Computed values

DFT (LDA) run on Ta₂Ti₃Ir (R-3m, #166) finished: electronic density of states near the Fermi level (within about 0.2 eV) = 0.928 states/eV per atom